{"compound": "BSiSbN4", "space_group": "R3, rhombohedral", "method": "N12", "m_e* [mₑ]": 0.79}
{"compound": "Mn2CoPd9", "space_group": "I4/mmm, tetragonal", "system": "ordered, space group I4/mmm, 56% unlike pairs", "method": "DFT-PBEsol", "mass density [g/cm3]": 11.04, "average nearest-neighbor distance ⟨d_NN⟩ [angstrom]": 2.689, "lattice parameter a [angstrom]": 5.416, "length of lattice vector c [angstrom]": 23.10}